Computed values

We ran r2SCAN on SrCdGe [Pnma] and found that its shear modulus is 30 GPa and its Young's modulus is 75 GPa.
We ran r2SCAN on Zr$_{30}$GaSn$_{18}$Si$_5$ [R-3m] and found that its shear modulus is 79 GPa and its Young's modulus is 193 GPa.
When Y$_{10}$Sn$_3$Te$_3$ [P-62m] is calculated with r2SCAN, the shear modulus is 39 GPa and the Young's modulus is 97 GPa.
When ZnMn$_2$Se$_4$ [Fd-3m] is calculated with r2SCAN, the shear modulus is 19 GPa and the Young's modulus is 53 GPa.